Simulation summary

Within transition-state theory on optB88-vdW//r2SCAN+rVV10, PH3 adsorbed on H/Ge(100)-(2×1) at one H per dimer atom (A = 1.28 nm², P = 10 Pa) (remark: not checked against measurements) is found to have a log10 of the equilibrium fractional coverage by the intact molecule, ignoring reactions (250 °C) of -8.1. Within r2SCAN-D4/SMD//B3LYP-D4 with no outer waters, the aqueous half-reaction [MoO2F2(OH)]⁻ + H⁺ + e⁻ ⇌ [MoOF2(OH)2]⁻ (remark: the same calculation in ωB97M-V/SMD missed its lab check; the method's mean absolute error on like measurements is 0.26 V) is found to have a standard reduction potential vs SHE of -0.15 V. An O atom (bonded to 3 In and 1 Ga; 3.23 Å from the defect) at an O vacancy holding one H (charge -1; as H on metal; the missing O was bonded to 2 Ga and 1 Zn; nearest metals Zn at 1.5 Å, Ga at 1.7 Å, Ga at 2.1 Å, In at 3.3 Å and In at 3.8 Å) in low-density a-InGaZnO4 (ρ = 5.24 g/cm³) was studied in r²SCAN (remark: not checked against measurements; a learned potential made the glass; metals trap two of the electrons, and in HSE06 such forms are almost never as stable as charge +1; without the cell's charged background, about 0.2 eV higher per unit of positive charge; with the core hole its sign may differ), where its initial-state O 1s binding-energy shift (relative to its element's mean in the defect-free film) equals -0.06 eV and its initial-state O 1s binding-energy shift (relative to the same atom without the defect) equals -0.03 eV. A Zn atom (neighbours O at 1.91, 1.95, 1.95 and 1.99 Å; nearest metal Zn at 2.86 Å; 6.14 Å from the defect) at an O vacancy holding one H (charge 0; as H on metal; the missing O was bonded to 2 Ga; nearest metals Ga at 1.8 Å, Ga at 2.5 Å, Zn at 2.7 Å, Ga at 2.8 Å and Zn at 3.0 Å) in amorphous indium gallium zinc oxide with an atomic ratio of In:Ga:Zn = 1:4:1 was studied in r²SCAN (remark: a learned potential made the glass; this form is never the stable one in HSE06), where its net s spin on the atom (in its PAW sphere) equals 0.002 electrons, its net p spin on the atom (in its PAW sphere) equals 0.002 electrons and its net d spin on the atom (in its PAW sphere) equals 0.002 electrons. An Au–O defect pair (Au_{Si}–O_{i}) in Si (charge 0, Cs symmetry, local vibrational mode: the 2nd highest of 2, mostly of atoms other than the defect's O) was studied in r²SCAN, where its harmonic wavenumber equals 603 cm-1, its harmonic wavenumber (64-site cell, one k-point) equals 599 cm-1 and its harmonic wavenumber (¹⁸O in place of ¹⁶O at the defect's O) equals 602 cm-1. A Zn atom (neighbours O at 1.90, 1.96, 2.02, 2.10 and 2.13 Å; nearest metal Ga at 2.73 Å; 3.67 Å from the defect) at interstitial H (charge 0; as H on metal; nearest metals Zn at 1.6 Å, In at 2.2 Å, Ga at 2.5 Å, Ga at 3.1 Å and Ga at 3.2 Å) in amorphous indium gallium zinc oxide with an atomic ratio of In:Ga:Zn = 1:3:2 was studied in LAK on r2SCAN geometries (remark: a learned potential made the glass; the structure isn't a minimum in HSE06; the isotropic part lacks core polarization; this form is never the stable one in HSE06), where its isotropic ⁶⁷Zn hyperfine coupling equals -29.0 MHz, its principal ⁶⁷Zn hyperfine value (smallest in size) equals -12.1 MHz, its principal ⁶⁷Zn hyperfine value (middle in size) equals -31.8 MHz and its principal ⁶⁷Zn hyperfine value (largest in size) equals -43.2 MHz. the aqueous acid–base equilibrium [TaO(OH)3(H2O)2] ⇌ H⁺ + [TaO(OH)4(H2O)]⁻ was studied in r2SCAN-D4/SMD//B3LYP-D4 with 12 explicit outer waters (remark: the same calculation in ωB97M-V/SMD missed its lab check; the method's mean absolute error on like measurements is 2.6 log units), where its pKa at 25 °C equals 6.4. the gas-phase reaction SiHBr3 → SiHBr2 + Br was studied in a collision-limit estimate on r2SCAN-D4//PBE0-D3(BJ) with Lindemann falloff (remark: not checked against measurements), where its log10 of an upper bound on the rate constant in s⁻¹ (300 °C, in 100 Pa of N2) equals -17.8. a dangling bond on Si bonded to three Si atoms near the interface of nitrogen-incorporated SiO2 on Si(001) (d_int = 1.4 Å (in Si, from interface #1)) was studied in r²SCAN (remark: one site in one model; the same calculation in HSE06 failed its lab check), where its transition level above valence band of Si (0/-1) equals 0.56 eV. Within transition-state theory on optB88-vdW//r2SCAN+rVV10, RuO4 adsorbed on a full inhibitor layer of acetylacetone (enol) (bound by Hacac + NH2* → C5H7O2* + NH3; 3.4 per nm²), less one molecule per cell, on amorphous Si3N4 with 4.3 NH2 and 4.3 NH per nm² (1.16 nm² cell, gas at 10 Pa) (remark: not checked against measurements; one patch of a glass that a learned potential made; the slab has a lower form; with estimated vibrations) is found to have a log10 of the equilibrium fractional coverage by the intact molecule, ignoring reactions (250 °C) of -5.6. Within scalar-relativistic MP2, a free pair of neutral oxygen and chromium atoms (lowest-energy state found, classical scattering from the repulsive branch, as a function of c.m. collision energy) (remark: not checked against measurements) is found to have a momentum-transfer cross section (at 100 eV) of 1.95 Å², a momentum-transfer cross section (at 300 eV) of 1.17 Å², a momentum-transfer cross section (at 1000 eV) of 0.579 Å² and a momentum-transfer cross section (at 3000 eV) of 0.242 Å². Within r²SCAN, wurtzite AlN co-doped with Zn (4.17% of cation sites) and Ge (4.17% of cation sites) (no applied stress, one SQS realization with cell contents Al44Zn2Ge2N48) is found to have a longitudinal sound speed along c at open circuit of 10.75 km/s. Within transition-state theory on PBEsol, a single Rh adatom at an A step (with a square microfacet), with W in every second site of its edge, of Rh(111) (remark: the same calculation in r2SCAN+rVV10 missed its lab check on barriers; the added element's arrangement is assumed; the prefactor is assumed, and may be tenfold off) is found to have a rate per path of descending the step by exchange (25 °C) of 93000 s⁻¹, a rate per path of descending the step by exchange (100 °C) of 2.8e+06 s⁻¹, a rate per path of descending the step by exchange (250 °C) of 1.4e+08 s⁻¹ and a rate per path of descending the step by exchange (400 °C) of 1.2e+09 s⁻¹. Ti on Ga's site in zinc-blende GaAs [F-43m] (net spin 1 μB at charge 0 and 2 μB at charge -1) was studied in r²SCAN (remark: one charge would lose its carrier to a band; such energies were too low in their lab check), where its vertical emission energy if radiative (hole capture at charge -1) equals 0.92 eV. V_O near the interface of Al2O3 with cation-terminated In0.5Ga0.5As(001) (0.8 Å into the amorphous Al2O3 from interface 2, the lower cation-terminated (001) face of In0.5Ga0.5As against Al2O3, at a site bonded to 1 Al + 1 Ga + 1 In) was studied in HISS (remark: one site in one model; includes a wider rearrangement of the stack; a lower structure may be missing; the same calculation in HSE06 missed its lab check), where its effective correlation energy U (charge +1) equals -0.59 eV. The reaction O-H* + ZnEt2 → O-ZnEt* + C2H6 (ZnEt2 = diethylzinc) at a full inhibitor layer of (dimethylamino)trimethylsilane (bound by SiMe3(NMe2) + H* → SiC3H9* + C2H7N; 2.8 per nm²) on a-SiO2 with an OH site density of 4.1 sites/nm² (A = 1.45 nm², P = 10 Pa) was studied in transition-state theory on rev-vdW-DF2//r2SCAN+rVV10 (remark: not checked against measurements; one patch of a glass that a learned potential made; the slab has a lower form; with estimated vibrations), where its Arrhenius activation energy of the reaction from the adsorbed state (250 °C) equals 1.08 eV, its log10 of the rate constant of the reaction from the adsorbed state in s⁻¹ (250 °C) equals 0.9, its log10 of the reverse rate constant in s⁻¹ (250 °C) equals -5.0 and its log10 of the reaction probability per collision (250 °C) equals -12.8. Within ωB97M-V/SMD//B3LYP-D4, the second transition state in the aqueous oxidation of the Si-H bond of Si(SiH3)(PH2)(OH)-H (a cluster model of silicon with phosphorus) by HO2⁻ (3 further explicit waters, etchant at 1 mol/L, multistep oxidation; at this point: H-O forms, Si-H breaks, O-O breaks and H transfer) (remark: probably too high, as this functional overestimates saddles with a long O-O bond) is found to have a Si-H Wiberg bond order (bond to the leaving group) of 0.53, an intrinsic atomic orbital charge on the central Si of 1.02 e and an intrinsic atomic orbital charge on the leaving H of -0.18 e. atomic Al adsorbed on Al-terminated θ-CuAl2(001) precovered with 10.9 O per nm² (1.46 nm² cell) was studied in RPBE//rev-vdW-DF2 (remark: the same calculation in rev-vdW-DF2 missed its lab check on clean surfaces; the surface itself rearranges; the layer has a lower arrangement that the search missed; may include a further rebuilding of the surface), where its formation energy (against Al(s)) equals -0.60 eV and its change in adsorption energy from the clean surface (positive if weaker) equals -0.64 eV. Within rev-vdW-DF2, CH2CHI adsorbed on Pt(111) is found to have a shortest bond from adsorbate C to surface Pt of 2.01 Å, a shortest bond from adsorbate I to surface Pt of 2.69 Å, a C-H bond length within the adsorbate of 1.10 Å, a C-C bond length within the adsorbate of 1.49 Å and a C-I bond length within the adsorbate of 2.32 Å. Within r2SCAN+rVV10, one CO2 molecule in hydrogenated amorphous SiCN with 21 atomic percent hydrogen (simulated as Si46N32C26H28) (min.-energy site, 1 cell, d(center–nearest atom) = 2.38 Å in pristine glass, min. contact d(O···H) = 2.24 Å) (remark: not checked against measurements; the glass is a bond-switching model; for the intact gas, which may also react with the glass) is found to have a solution energy (from the free gas, negative if bound) of -0.44 eV and a zero-point correction to the solution energy of 0.03 eV. Within r2SCAN+rVV10 with HSE06 band edges, O at an interstitial site (O_{i}) in molybdenite (MoS2) [P6_3/mmc, no. 194] (optimal growth conditions for doping, O at -1.84 eV on a chemical-potential scale where the pure element is 0) (remark: a lower state may be missing; not checked against measurements) is found to have a formation energy with Fermi level at valence band top (charge 0) of 1.65 eV and a formation energy with Fermi level in mid gap of 1.65 eV. An O vacancy (VO) in cubic Y2O3 (net spin moment: 0 μB for charge 0, 1 μB for charge -1) was studied in HISS (remark: such values missed their lab check), where its relaxation energy (charge 0, from the geometry of charge -1) equals 0.86 eV, its Huang Rhys factor (charge 0, from the geometry of charge -1) equals 21, its effective phonon energy (charge 0, along the 0/-1 configuration coordinate) equals 34 meV, its relaxation energy (charge -1, from the geometry of charge 0) equals 0.76 eV, its Huang Rhys factor (charge -1, from the geometry of charge 0) equals 18 and its effective phonon energy (charge -1, along the 0/-1 configuration coordinate) equals 32 meV. An In atom (bonded to 5 O at 2.08 to 2.23 Å) (the lower in coupling of 2 such) in amorphous In2O3 (defect-free, quenched sample 4) was studied in LAK on r2SCAN geometries (remark: such values missed their lab check, which had only other elements; a learned potential made the glass; the sign means little, as η is near 1), where its quadrupole coupling C_Q of ¹¹⁵In equals -93 MHz. A Cl–vacancy defect pair (ClO–VO) in α-quartz GeO2 [P3_121, no. 152] (most stable configuration on the diffusion path) was studied in HSE (remark: a rival form or path lies close; not checked against measurements), where its relaxation volume (charge +1, Fermi level at the valence band top) equals -1.9 Å³ and its relaxation volume (charge +1, Fermi level at the conduction band bottom) equals 7.1 Å³.